DFT results

| Formula | System | Theory | Remark | ⁶⁷Zn quadrupole coupling constant (C_Q) [MHz] | η (EFG) |
|---|---|---|---|---|---|
| a-InGaZnO4 (cooling rate 3 K/ps) | Zn atom (bonded to 4 O; 2.26 Å from the defect) at interstitial H (charge +1; as a hydroxyl; nearest metals Zn at 2.3 Å, Ga at 2.4 Å, Zn at 2.4 Å, In at 2.6 Å and Zn at 2.7 Å) | r2SCAN | such values missed their lab check; a learned potential made the glass | 13.4 | 0.77 |